| formula | space group | system | theory | remark | result |
|---|---|---|---|---|---|
| rock-salt SnP | - | (001) facet, 16.8 Å thick film | GGA-PBE | - | density of states within about 0.2 eV of the Fermi energy 0.488 states/eV per atom |
| HfTi2N2O | #107 | (110) facet, 6.5 Å thick film | revPBE | - | work function φ 1.7 eV |
| Ga2SeS | #156 | - | optB88-vdW | - | calculated direct band gap 1.144 eV |
| Ta2NbC3 | #71 | (001) facet, 18.9 Å thick film | GGA-PBE | doubtful: it includes the strain energy of another functional's geometry | surface energy σ 3.5 J/m^2 |
| MgZnO2 | #156 | (11-20) facet, 6.6 Å thick film | PBE+D3 | - | E_vac − E_VBM 5.6 eV |
| HfN | #194 | - | PW91 | doubtful | average band velocity magnitude at E_F 4.932 10⁵ m/s |
| ZrTiS2Se2 | P-3m1 | - | DFT-LDA | - | density of states within about 0.4 eV of the Fermi energy 0.208 states/eV per atom |
| MoS2 | - | rhenium atom occupying a molybdenum lattice site (Re_{Mo}) in a sheet, 14.3% Re-doped | TPSS | doubtful: the moment doesn't fit the electron count, so bands are partly filled on this k-mesh | calculated maximum bandgap in the neighbourhood of the Fermi energy 1.697 eV; calculated energy gap between occupied and unoccupied states 0.000 eV |
| NaLiSb2Se4 | Cm | (010) surface, 5.7 Å film | HSE06@PBE | - | calculated bandgap energy 1.1 eV |
| InGaAs2 | P1 | - | GGA-PBEsol | - | calculated energy gap between occupied and unoccupied states 0.064 eV |
| Ba2Ti2S5O | I4/mmm | - | TPSS | doubtful: it includes the strain energy of another functional's geometry | E_form -1.9 eV atom⁻¹ |
| Mo2Se3Te | - | sheet | LAK | - | E_vac − E_VBM 5.3 eV |